We ran r²SCAN on Y2MnC2 (space group No. 12) and found that its bulk modulus K is 102 GPa.